Computed values

Within DFT (PBEsol), LiDyS2 (R-3m) (remark: 4f moments left out) is found to have a magnetic moment of 0.00 μB/atom. Within DFT (r2SCAN), Hf$_2$W$_2$Os$_3$ (I4/mmm) is found to have a magnetic moment of 0.00 μB/atom.